[DFT-PBEsol] MnAl2Te4 (Fmm2, #42), point defect Ga_Mn, sublattice concentration 1/4: cell parameter a = 8.334 angstrom, b-axis length = 8.319 angstrom, c-axis lattice parameter = 12.16 angstrom, average nearest-neighbor distance at the 4-coordinate dopant site = 2.675 angstrom, relative change in volume per atom = -0.644 %
[PBE+D3(BJ)] MoSeTe (Cm, #8): cell parameter a = 27.20 angstrom, b-axis length = 3.380 angstrom, c-axis lattice parameter = 5.842 angstrom, density ρ = 7.659 g/cm3, mean nearest-neighbour (NN) spacing = 2.590 angstrom, conventional unit cell angle β = 102.4 degrees
[DFT (LDA)] ordered W0.5Mo0.5Te2 (C2/m, #12), free-standing 2D crystal, thickness of 2 layers: valence band maximum below the vacuum level = 5.01 eV
[DFT-PBE] rock-salt NaF (Fm-3m, #225), (001) facet, 11.7 Å thin film: mean nearest-neighbour (NN) spacing = 2.343 angstrom, slab thickness between the outermost nuclei = 9.428 angstrom, shortest interatomic distance = 2.335 angstrom